W diffusion along the coincident-site Cu(111)/Si3N4(0001) heterointerface (β-Si3N4) (matched at 9:1 surface cells, rotated by 0°, Si3N4 strained by -0.3% and -0.3%) was studied in RPBE (remark: the same calculation in r2SCAN missed its lab check; an idealized interface), where its migration barrier of the W_Cu–V_Cu complex in the [-101] direction equals 1.35 eV and its migration barrier of the W_Cu–V_Cu complex in the [1-21] direction equals 1.35 eV.